{"formula": "AlO4P", "sg": "P21, No. 4", "xc": "DFT (r2SCAN)", "elastic stiffness constant C46 [GPa]": -1.2}
{"formula": "B6CaHfO18Sr6", "sg": "R-3, No. 148", "xc": "DFT (r2SCAN)", "elastic stiffness constant C11 [GPa]": 114, "elastic stiffness constant C12 [GPa]": 34.7, "elastic stiffness constant C13 [GPa]": 44.8, "elastic stiffness constant C33 [GPa]": 158, "elastic stiffness constant C44 [GPa]": 46.5, "elastic stiffness constant C14 [GPa]": -2.6}
{"formula": "C6H16BrN", "sg": "P21", "xc": "r2SCAN+rVV10", "elastic stiffness constant C11 [GPa]": 20.0, "elastic stiffness constant C12 [GPa]": 6.7, "elastic stiffness constant C13 [GPa]": 7.2, "elastic stiffness constant C22 [GPa]": 20.0, "elastic stiffness constant C23 [GPa]": 6.0, "elastic stiffness constant C33 [GPa]": 20.8}
{"formula": "BaCu6P4", "sg": "I4/mmm, No. 139", "xc": "DFT (r2SCAN)", "elastic stiffness constant C11 [GPa]": 163, "elastic stiffness constant C12 [GPa]": 51.0, "elastic stiffness constant C13 [GPa]": 68.9, "elastic stiffness constant C33 [GPa]": 128, "elastic stiffness constant C44 [GPa]": 43.9, "elastic stiffness constant C66 [GPa]": 29.3}